Simulation summary

At the PBEsol+DMFT level, CoSi [No. 62] shows a largest lasting moment of a d shell in the paramagnet of 0.187 μB, a largest instantaneous moment of a d shell of 1.337 μB and a mass enhancement of the quasiparticles of 1.434.

According to PBEsol+DMFT, RhPS [No. 198] has a largest lasting moment of a d shell in the paramagnet of 0.000 μB and a largest instantaneous moment of a d shell of 1.177 μB.

According to PBEsol+DMFT, W2Co3Al [No. 65] (constrained to the Ti2Co3Al lattice) has a largest lasting moment of a d shell in the paramagnet of 0.749 μB, a largest instantaneous moment of a d shell of 1.551 μB and a mass enhancement of the quasiparticles of 1.891.

According to PBEsol+DMFT, VSnS3Se [No. 6] has a largest lasting moment of a d shell in the paramagnet of 0.901 μB, a largest instantaneous moment of a d shell of 1.929 μB and a mass enhancement of the quasiparticles of 1.754.

According to PBEsol+DMFT, CrGa2 [No. 191] has a largest lasting moment of a d shell in the paramagnet of 3.615 μB and a largest instantaneous moment of a d shell of 3.844 μB.

According to PBEsol+DMFT, FeTe [No. 194] has a largest lasting moment of a d shell in the paramagnet of 2.115 μB and a largest instantaneous moment of a d shell of 2.499 μB.

According to PBEsol+DMFT, LaPdSi [No. 109] has a largest lasting moment of a d shell in the paramagnet of 0.012 μB, a largest instantaneous moment of a d shell of 0.754 μB and a mass enhancement of the quasiparticles of 1.007.

According to PBEsol+DMFT, HfRh2Zn [No. 225] (constrained to the HfAu2Zn lattice) has a largest lasting moment of a d shell in the paramagnet of 0.038 μB, a largest instantaneous moment of a d shell of 1.173 μB and a mass enhancement of the quasiparticles of 1.059.

According to PBEsol+DMFT, VIr3 [No. 221] (under 9 GPa) has a largest lasting moment of a d shell in the paramagnet of 0.112 μB, a largest instantaneous moment of a d shell of 1.809 μB and a mass enhancement of the quasiparticles of 1.090.

According to PBEsol+DMFT, RuPt [No. 123] has a largest lasting moment of a d shell in the paramagnet of 0.251 μB, a largest instantaneous moment of a d shell of 1.617 μB and a mass enhancement of the quasiparticles of 1.200.

According to PBEsol+DMFT, Sc2TiCo3 [No. 10] has a largest lasting moment of a d shell in the paramagnet of 0.289 μB, a largest instantaneous moment of a d shell of 1.609 μB and a mass enhancement of the quasiparticles of 1.490.

At the PBEsol+DMFT level, V2CO [No. 141] (constrained to the Ti2CO lattice) shows a largest lasting moment of a d shell in the paramagnet of 0.617 μB, a largest instantaneous moment of a d shell of 1.878 μB and a mass enhancement of the quasiparticles of 1.866.

At the PBEsol+DMFT level, orthorhombic TiPd martensite shows a largest lasting moment of a d shell in the paramagnet of 0.309 μB, a largest instantaneous moment of a d shell of 1.676 μB and a mass enhancement of the quasiparticles of 1.276.

At the PBEsol+DMFT level, B2 RuSi shows a largest lasting moment of a d shell in the paramagnet of 0.040 μB, a largest instantaneous moment of a d shell of 1.401 μB and a mass enhancement of the quasiparticles of 1.051.

According to PBEsol+DMFT, KY2FeO6 [No. 148] has a largest lasting moment of a d shell in the paramagnet of 2.888 μB and a largest instantaneous moment of a d shell of 3.149 μB.

According to PBEsol+DMFT, LaCoZnGa2 [No. 119] has a largest lasting moment of a d shell in the paramagnet of 1.187 μB, a largest instantaneous moment of a d shell of 1.697 μB and a mass enhancement of the quasiparticles of 3.048.

At the PBEsol+DMFT level, Na2KPdCl5F [No. 8] shows a largest lasting moment of a d shell in the paramagnet of 0.585 μB and a largest instantaneous moment of a d shell of 1.151 μB.

According to PBEsol+DMFT, half-Heusler NbIrSn (-1.6% isotropic strain within the (001) plane) has a largest lasting moment of a d shell in the paramagnet of 0.044 μB and a largest instantaneous moment of a d shell of 1.706 μB.

At the PBEsol+DMFT level, HfZrNbTe6 [No. 156] (-1.6% isotropic strain within the (0001) plane) shows a largest lasting moment of a d shell in the paramagnet of 0.285 μB, a largest instantaneous moment of a d shell of 1.795 μB and a mass enhancement of the quasiparticles of 1.122.

At the PBEsol+DMFT level, NbO2 [P42/mnm] (on the lattice of TiO2) shows a largest lasting moment of a d shell in the paramagnet of 0.202 μB, a largest instantaneous moment of a d shell of 1.465 μB and a mass enhancement of the quasiparticles of 1.236.

At the PBEsol+DMFT level, RuPtO4 [Cmmm] (+1.2% biaxial strain in the (001) plane) shows a largest lasting moment of a d shell in the paramagnet of 1.370 μB and a largest instantaneous moment of a d shell of 1.903 μB.

At the PBEsol+DMFT level, Cu2VTeS3 [Cm] (-0.75% biaxial strain in the (001) plane) shows a largest lasting moment of a d shell in the paramagnet of 0.055 μB, a largest instantaneous moment of a d shell of 1.762 μB and a mass enhancement of the quasiparticles of 1.020.

According to PBEsol+DMFT, NbAlCo4 [F-43m] has a largest lasting moment of a d shell in the paramagnet of 0.247 μB, a largest instantaneous moment of a d shell of 1.743 μB and a mass enhancement of the quasiparticles of 1.464.

At the PBEsol+DMFT level, TaTiVN3 [No. 143] shows a largest lasting moment of a d shell in the paramagnet of 0.164 μB, a largest instantaneous moment of a d shell of 1.724 μB and a mass enhancement of the quasiparticles of 1.167.

According to PBEsol+DMFT, Mn5Si [No. 65] (under 2 GPa) has a largest lasting moment of a d shell in the paramagnet of 2.341 μB and a largest instantaneous moment of a d shell of 2.807 μB.

According to PBEsol+DMFT, MgCu4Sn-type MgLaNi4 has a largest lasting moment of a d shell in the paramagnet of 0.129 μB, a largest instantaneous moment of a d shell of 1.000 μB and a mass enhancement of the quasiparticles of 1.626.

According to PBEsol+DMFT, Ta2Mo [No. 164] has a largest lasting moment of a d shell in the paramagnet of 0.078 μB, a largest instantaneous moment of a d shell of 1.732 μB and a mass enhancement of the quasiparticles of 1.032.

According to PBEsol+DMFT, V2Fe [P-3m1] (at 7.5 GPa) has a largest lasting moment of a d shell in the paramagnet of 0.159 μB, a largest instantaneous moment of a d shell of 1.860 μB and a mass enhancement of the quasiparticles of 1.274.

At the PBEsol+DMFT level, NiBiIn4 [No. 123] shows a largest lasting moment of a d shell in the paramagnet of 0.052 μB, a largest instantaneous moment of a d shell of 0.959 μB and a mass enhancement of the quasiparticles of 1.092.

According to PBEsol+DMFT, SrLaRu2Ge2 [P4mm] has a largest lasting moment of a d shell in the paramagnet of 0.084 μB, a largest instantaneous moment of a d shell of 1.459 μB and a mass enhancement of the quasiparticles of 1.058.

According to PBEsol+DMFT, Hf3VSi4 [Pmmm] has a largest lasting moment of a d shell in the paramagnet of 0.287 μB, a largest instantaneous moment of a d shell of 1.836 μB and a mass enhancement of the quasiparticles of 1.127.

According to PBEsol+DMFT, Ir10CoNi [No. 139] has a largest lasting moment of a d shell in the paramagnet of 0.862 μB, a largest instantaneous moment of a d shell of 1.634 μB and a mass enhancement of the quasiparticles of 1.416.